Simulation summary

* Na2MgZnP2 (P-6m2, No. 187): DFT-r2SCAN magnetic moment 0.00 μB per atom
* SrRuO3 (Cmcm): DFT-r2SCAN ρ 6.47 g/cm3, energy relative to the most stable decomposition products 33 meV per atom, E_coh 5.34 eV atom⁻¹; vs experiment: SrRuO3 (orthorhombic, Pnma): density = 6.484 g/cm³
* KMgSb (P4/nmm, No. 129): r²SCAN+rVV10 modulus of rigidity 16 GPa, Young modulus 41 GPa
* NaAlBiSb3 (Pnma, No. 62), temperature: 600, bands: hse06, carriers: holes, doping: 19: phonons at Γ and the response to a field (r²SCAN+rVV10) low-frequency dielectric constant used as input to AMSET 19.2, effective polar optical phonon energy 14 meV
* TlMnBr3 (Cmcm, No. 63): r²SCAN+U+rVV10 maximum local moment m_max 4.56 μB, spontaneous magnetization 0.00 T, FM stabilisation energy against the most favourable competing order -10 meV per magnetic atom
* Cs3KHf2O6 (P63/mcm): DFT-r2SCAN magnetic moment 0.00 μB per atom
* MgAl2O4 spinel (Fd-3m), temperature: 300: DFT-r2SCAN phonon thermal conductivity along the c axis at 300 K from r2SCAN Boltzmann transport calculations 35.79 W/m-K, r2SCAN lattice thermal conductivity to linear CTE ratio κ_L/α at 300 K 6.29 MW/m; vs experiment: thermal conductivity = 15 W/(m K) (ceramic)
* YOF (P21/m), temperature: 300: Boltzmann equation in PET-MAD, on a structure that the potential relaxed and DFT didn't wave-like tunneling fraction of κ_L at 300 K from the Boltzmann transport equation with a machine learning potential 3.00 %, relative contribution of four-phonon processes to the scattering of heat-carrying modes at 300 K, from the Boltzmann transport equation with a machine-learned potential 4.0 %, thermal-conductivity-weighted median phonon mean free path at 300 K from the BTE with a machine-learning interatomic potential 28.4 nm, BTE-calculated a-axis lattice thermal conductivity κ_L at T = 300 K using a machine learning potential (MLP) 7.70 W/m-K, lattice contribution to the thermal conductivity along b at 300 K (Boltzmann transport, ML interatomic potential) 13.41 W/m-K, κ_L along c at 300 K (MLIP-BTE) 11.14 W/m-K
* Zn7InCrSn3ON11 (Pmn21, No. 31), gap: G0W0, wavelength: 193, period: 100, width: 30, height: 150: Meep, on r²SCAN with the gap of G₀W₀@r²SCAN WGP ER (λ = 193 nm) 57.8 dB, optical transmission through the wire-grid polarizer (WGP) at 193 nm 28 %
* NbSiSe (P4/nmm): DFT-r2SCAN ρ 5.80 g/cm3, energy relative to the most stable decomposition products 26 meV per atom, E_coh 5.30 eV atom⁻¹, electronic density of states at the Fermi level N(E_F) 0.36 per eV per atom
* LaTa2O6 (Pnma, No. 62): DFT-r2SCAN spectral width of the transparent region above the lowest plasmon frequency 0.54 eV, width of the photon-energy range with indefinite permittivity 0.08 eV, metric chroma (C*) 12, L* 29, CIELAB a* 1, b* value -12
* In2Al2SnTe4 (C2, No. 5), temperature: 300: r²SCAN+rVV10 phonon thermal conductivity along the c axis at 300 K from r2SCAN Boltzmann transport calculations 3.82 W/m-K